DFT results

1. lanthanum palladium arsenide LaPd₇As₂ (space group I4/mmm): r2SCAN E_form -0.56 eV atom⁻¹
2. barium palladium aluminum silicide BaPdAlSi₂ (space group I-4m2), (1 0 0) slab, slab thickness = 6.4 Å: HSE06 electron work function 3.68 eV